With r2SCAN, we obtain for Si at the C site near the interface of nitrided SiO2 over 4H-SiC(11-20) (3.8 Å into the 4H-SiC from interface 2, at a site bonded to 4 Si, Fermi level at the VBM of 4H-SiC, against Si and graphite) (remark: one site in one model; not checked against measurements) a formation energy (charge +2) of 4.53 eV, a formation energy (charge +1) of 4.19 eV and a formation energy (charge 0) of 4.35 eV. With LAK with a full core hole on r2SCAN geometries, we obtain for an O atom (neighbours Zn at 1.85 Å (which has 3 O), Zn at 1.97 Å (4 O), In at 2.11 Å (5 O), In at 2.46 Å (6 O)) in amorphous indium zinc oxide with an atomic In:Zn ratio of 1:2 (defect-free, quenched sample 7, rearranged to a lower form, 1 eV broadening, energy scale calibrated to ZnO's measured peak) (remark: such values missed their lab check; a learned potential made the glass) an onset of the O K-edge absorption (where the cross-section reaches 0.25 Mb) of 531.28 eV, a centroid of the O K-edge absorption (over 528 to 548 eV) of 538.49 eV, a peak energy of the O K-edge absorption (1st of 3 peaks) of 532.2 eV, a peak energy of the O K-edge absorption (2nd of 3 peaks) of 537.5 eV and a peak energy of the O K-edge absorption (3rd of 3 peaks) of 542.9 eV. Calculations on an O atom (bonded to 3 Co of the surface) of the adsorbed product of the step OH* → O* + H* (earlier: OH is adsorbed alone) on adsorbate-free Co (0001) facet (coverage 1.19 per nm²) with r2SCAN on r2SCAN+rVV10 geometries (remark: the product may have lower forms) yield a Bader charge of O (ground state) of -0.96 e, a Bader charge of O (with the core hole, counting its charge) of -0.71 e, a local spin moment of O (ground state) of 0.20 μB, a local spin moment of O (with the core hole) of 0.10 μB and an adsorbate's gain of Bader electrons with the core hole (which overstates the charge transfer) of 0.75. With rev-vdW-DF2, we obtain for the band of the Si-O stretch of O bonded to Hf and Si (mixed with the Hf-O stretch of O bonded to Hf and Si; one mode per cell) at the reacting site before the step O-HfBr3* + NH3 → O-HfBr2(NH2)* + HBr (earlier: HfBr4 binds at O-H and loses Br as HBr) on hydroxylated α-cristobalite SiO2(101) (single silanols, 4.9 OH/nm²) (1.6 nm² cell) (remark: such values missed their lab check in r2SCAN+rVV10) a harmonic wavenumber of 993 cm-1. Calculations on the etch step (*Ge)(*GeH)2GeI + I(g) → (*GeH)2GeI2 + *Ge• (I• breaking the Ge-Ge back bond) on Ge(110), with one H on each top Ge atom (1.36 nm² cell) with HSE06-D3(BJ)//r2SCAN+rVV10 (remark: this method missed its lab check on barriers; its electronic state is in doubt; semilocal DFT tends to lower or remove radicals' barriers; without the halogen atom's spin-orbit coupling) yield a transition-state energy (relative to the separated reactants) of -0.09 eV. With HSE06 on r2SCAN geometries, we obtain for an O atom (bonded to 1 In and 2 Ga; 2.58 Å from the defect) at an O vacancy with one H 2.3 Å away (charge -1; as H on metal; the missing O was bonded to 1 In, 2 Ga and 1 Zn; the metals nearest to the vacant site are Ga at 1.6 Å, In at 1.7 Å, Ga at 2.5 Å, Zn at 2.6 Å and In at 3.7 Å) in amorphous phase of In-Ga-Zn-O with 1:2:1 cation stoichiometry (remark: such values missed their lab check; a learned potential made the glass; metals trap two of the electrons, and in HSE06 such forms are almost never as stable as charge +1) a quadrupole coupling C_Q of ¹⁷O of 5.78 MHz. With r2SCAN+rVV10, we obtain for a vacuum-separated ZrO2 (-111) slab containing 6 cation layers and constructed from the monoclinic structure (space group P21/c) (bare, doped with 2 Lu for Zr and 1 O vacancy per 44 Å² cell, dopants in the second cation layer) (remark: not checked against measurements; includes a move of the O vacancy to the surface) a solution energy (taking up bixbyite Lu2O3 and giving off monoclinic ZrO2) of 0.169 eV per Lu and a change on doping in the vacuum-level step (face near the dopants minus far face) of -0.71 eV. With rev-vdW-DF2, we obtain for atomic I adsorbed on Ru(0001) precovered with 11.8 F per nm² (1.02 nm² cell) a shortest bond from adsorbate I to surface Ru of 2.67 Å. Calculations on H_i in a-In-Zn-O (In:Zn = 1:3) (153-atom sample no. 7) with HISS + transition-state theory with r2SCAN prefactors (remark: a learned potential made the glass; the activation energy is too high, to judge by measurements) yield an activation energy of the defect's diffusivity (charge +1, 100 to 400 °C) of 1.32 eV and a log10 of the diffusivity's Arrhenius prefactor in cm²/s (charge +1, 100 to 400 °C) of -0.6. Calculations on a C–C defect pair (C(Si)–C(i)) in 4H-silicon carbide (4H polytype, charge -1, spin 1/2, on the quasi-cubic site of Si, about Cs symmetry, nucleus: Si with 4 C at 1.83 to 1.89 Å, 2.67 Å from the atom with the most spin, mean of 2 alike) with PBEsol on HSE06 geometries (remark: the isotropic part lacks core polarization) yield an isotropic ²⁹Si hyperfine coupling a of -51.1 MHz and an axial ²⁹Si hyperfine coupling b (A∥ = a + 2b) of -3.76 MHz. With r2SCAN+rVV10, we obtain for initially clean Au(100) after adsorption of 0.7 S atoms per nm² (1.34 nm² cell) (remark: this method missed its lab check on level shifts) a work function of 5.20 eV and a change in work function from the unmodified surface of 0.08 eV. With HSE06 ΔSCF on r2SCAN+rVV10 geometries, we obtain for a surface Hf atom (bonded to 6 O, and to Br of the adsorbate; 1.8 Å below the adsorbate-free surface's top heavy atom) beside the adsorbed product of the step O-HfBr3* + H2O → O-HfBr2(OH)* + HBr (earlier: HfBr4 binds at O-H and loses Br as HBr) on hydroxyl-covered monoclinic HfO2(-111) with OH densities of 2.3 nm⁻² (terminal) and 2.3 nm⁻² (bridging) (coverage 0.76 per nm²) (remark: its lab check passed, but had no case like this; the product may have lower forms; less sure for a transition metal in a compound) a core-level Hf 4f7/2 binding-energy shift (relative to the substrate's own line) of 0.14 eV. With RPBE//rev-vdW-DF2, we obtain for the reaction SiCl2OCH3* → CH3O* + SiCl2* on Si-terminated HfSi(210) (axes b < c < a) (remark: not checked against measurements) a reaction energy (each species adsorbed separately) of 0.06 eV. With r2SCAN+rVV10, we obtain for the band of the rock of CH3 bonded to N (the 2nd highest in wavenumber of 3 such; 2 modes per cell) at the reacting site before the step N-Hf(NH2)(NMe2)2* + NH3 → N-Hf(NH2)2(NMe2)* + HNMe2 (earlier: Hf(NMe2)4 binds at N-H and loses NMe2 as HNMe2, then NH3 replaces the grafted group's NMe2 with NH2, releasing HNMe2) on β-Si3N4(0001) covered with NH2 (6.0 nm⁻²) and NH (6.0 nm⁻²) (1.5 nm² cell) (remark: such values missed their lab check in r2SCAN+rVV10) a harmonic wavenumber (intensity-weighted mean) of 1147 cm-1 and a harmonic wavenumber with D in place of H of 924 cm-1. Calculations on the second transition state in the aqueous cleavage of the Si-O bond of SiF2-O in the ring SiF2O(SiH2O)3 (a cluster model of SiO2) by H3PO4 (3 further explicit waters, etchant at 1 mol/L, associative path; at this point: H transfer) with B3LYP-D4/C-PCM (remark: a structure keeps a stray imaginary mode) yield a Si-O distance (bond to the leaving group) of 1.844 Å and a magnitude of the imaginary frequency of 31 cm-1. With r2SCAN ΔSCF on r2SCAN+rVV10 geometries, we obtain for a surface Zn atom (bonded to 3 O, and to C of the adsorbate; level with the adsorbate-free surface's top heavy atom) beside the adsorbed product of the step AlMe3 → AlMe2* + Me* on clean wurtzite ZnO(10-10) (coverage 0.75 per nm²) (remark: its lab check passed, but had no case like this; the product may have lower forms) a core-level Zn 2p3/2 binding-energy shift (relative to the substrate's own line) of 0.85 eV, an initial-state part of the Zn 2p3/2 shift (relative to the substrate's own line) of 0.80 eV and a final-state (screening) part of the Zn 2p3/2 shift (relative to the substrate's own line) of 0.05 eV.